DFT results

* FeIr2Al3 [P4/mmm]: DFT-PBEsol formation energy from the elements -0.77 eV per atom
* Mg4Pd6SbAs [C2/m]: DFT-PBEsol longitudinal acoustic velocity (polycrystalline average) 4.498 km s⁻¹, transverse sound velocity vt of the polycrystalline aggregate 2.057 km s⁻¹, Debye temperature from elastic constants 274.7 K